the elementary step CH$_{3}$O* → CH$_{3}$* + O* at the Ni/Si-terminated (111) surface of NiSi was studied in rev-vdW-DF2 (remark: this method missed its lab check), where its activation barrier from the adsorbed reactant equals 1.57 eV.